Calculated properties

| Formula | Case | Theory | Remark | Transition-state energy above the adsorbed reactants [eV] | Saddle-point energy relative to the reactant asymptote [eV] | Reverse barrier from the adsorbed products [eV] |
|---|---|---|---|---|---|---|
| (101) surface of α-cristobalite SiO2 with 4.9 Q³ silanols per nm² | reaction O-AlMe2* + iPrOH → O-AlMe(OiPr)* + CH4 (co-reactant's ligand exchange; following O-H* + AlMe3 → O-AlMe2* + CH4; the grafted Al is bonded to one O and one OH of the surface), slab area 1.63 nm² per cell | RPBE//r²SCAN+rVV10 | r2SCAN+rVV10 missed its lab check on barriers | 0.76 | 0.44 | 1.34 |